First-principles data

| Formula | Space group | measured | Method | Result |
|---|---|---|---|---|
| Sc2TcSi2 | P4/mbm | - | r²SCAN | ρ_calc 4.87 g/cc; formation energy with respect to competing phases 2 meV/atom; E_coh 5.55 eV atom⁻¹; DOS(EF) 0.46 per eV per atom |
| MgAs4 | P4_12_12 | density 4.62 g/cm³ | r2SCAN+rVV10 | ρ_calc 4.65 g/cc; formation energy with respect to competing phases -43 meV/atom; E_coh 3.11 eV atom⁻¹ |
| ordered Na0.5Li0.5CaMnV2P3O12 | P1 | - | r2SCAN+U | ρ_calc 3.64 g/cc; formation energy with respect to competing phases 19 meV/atom |
| Mg8Ta3NbN12 | P1 | - | r²SCAN | ρ_calc 6.61 g/cc; formation energy with respect to competing phases 3 meV/atom; E_coh 5.53 eV atom⁻¹ |
| Pd6Ge2Te | P-62c | - | r2SCAN+rVV10 | ρ_calc 10.58 g/cc; E_coh 4.57 eV atom⁻¹; DOS(EF) 0.421 per eV per atom |
| PbMn4O7(SeO3) | P1 | - | r2SCAN+U+rVV10 | ρ_calc 5.31 g/cc; formation energy with respect to competing phases 84 meV/atom |
| W4TaGeB2 | I4/mcm | - | r²SCAN | ρ_calc 16.01 g/cc; formation energy with respect to competing phases 96 meV/atom; E_coh 7.24 eV atom⁻¹; DOS(EF) 0.47 per eV per atom |
| Mo3IrBiO12 | R-3 | - | r²SCAN | ρ_calc 4.34 g/cc; formation energy with respect to competing phases 38 meV/atom; E_coh 5.33 eV atom⁻¹ |
| Cu2PdLa4Si3HCl | R3m | - | r²SCAN | ρ_calc 5.94 g/cc; formation energy with respect to competing phases -16 meV/atom; DOS(EF) 0.32 per eV per atom |
| barium aluminosilicate (BaAl2Si2O8) | P-3 | BaAl2Si2O8 (monoclinic celsian, C2/c): density 3.39 g/cm³ (298 K) | r²SCAN | ρ_calc 3.28 g/cc; formation energy with respect to competing phases -46 meV/atom; E_coh 6.45 eV atom⁻¹ |
| GdAG (Gd3Al5O12) | Ia-3d | density 5.95 g/cm³ (garnet) | r2SCAN+rVV10 | ρ_calc 6.02 g/cc; formation energy with respect to competing phases 7 meV/atom; E_coh 6.87 eV atom⁻¹ |
| orthorhombic tantalum nickel selenide | - | - | r2SCAN+rVV10 | ρ_calc 7.65 g/cc; formation energy with respect to competing phases -25 meV/atom; E_coh 5.22 eV atom⁻¹; DOS(EF) 0.18 per eV per atom |
| BiIrSb | P2_1/c | - | r²SCAN | ρ_calc 12.19 g/cc; formation energy with respect to competing phases -17 meV/atom; E_coh 4.25 eV atom⁻¹ |
| TiLi2N2 | P-3m1 | - | r²SCAN | ρ_calc 3.41 g/cc; E_coh 4.71 eV atom⁻¹ |
| manganese mononitride (MnN) | P4/mmm | - | r²SCAN | ρ_calc 6.10 g/cc; formation energy with respect to competing phases 22 meV/atom; E_coh 4.57 eV atom⁻¹; DOS(EF) 0.29 per eV per atom |
| perovskite lanthanum vanadite | Pnma | - | HSE | ρ_calc 6.56 g/cc; formation energy with respect to competing phases -71 meV/atom |
| PtZr | P4/nmm | - | r²SCAN | ρ_calc 12.32 g/cc; formation energy with respect to competing phases 275 meV/atom; E_coh 6.62 eV atom⁻¹; DOS(EF) 0.58 per eV per atom |
| BaSb2Te4 | Pnma | - | r2SCAN+rVV10 | ρ_calc 5.97 g/cc; formation energy with respect to competing phases 26 meV/atom; E_coh 3.20 eV atom⁻¹ |
| Au3Pt13Zr4 | P-3m1 | - | GGA-PBEsol | ρ_calc 18.03 g/cc; DOS(EF) 0.13 per eV per atom |
| HgBaSe2 | I4/mcm | - | r2SCAN+rVV10 | ρ_calc 6.51 g/cc; formation energy with respect to competing phases 39 meV/atom; E_coh 3.42 eV atom⁻¹ |
| RuRhIn2Ni4O12 | R3 | - | r2SCANh | ρ_calc 6.80 g/cc; formation energy with respect to competing phases 78 meV/atom |
| zirconium pyroarsenate (ZrAs2O7) | P2_1/c | - | r²SCAN | ρ_calc 3.67 g/cc; formation energy with respect to competing phases -28 meV/atom; E_coh 5.14 eV atom⁻¹ |
| BeZnO2 | Pmc2_1 | - | r²SCAN | ρ_calc 4.86 g/cc; formation energy with respect to competing phases 60 meV/atom |
| Nb4TaBaRbO9 | P4mm | - | r²SCAN | ρ_calc 7.22 g/cc; formation energy with respect to competing phases 29 meV/atom; E_coh 6.58 eV atom⁻¹; DOS(EF) 0.21 per eV per atom |